{"compound": "alpha-quartz GeO₂", "space_group": "P3₁21", "system": "substitutional N on the O site adjacent to substitutional Al on the Ge site (NO–AlGe), charge +1, spin 1/2, about C1 symmetry, nucleus: Ge with 4 O at 1.71 to 1.77 Å, 4.21 Å from the atom with the most spin", "method": "HSE06", "remark": "the sign means little, as η is near 1", "⁷³Ge NQCC (eQV_zz/h) [MHz]": -23.1, "electric field gradient asymmetry parameter": 1}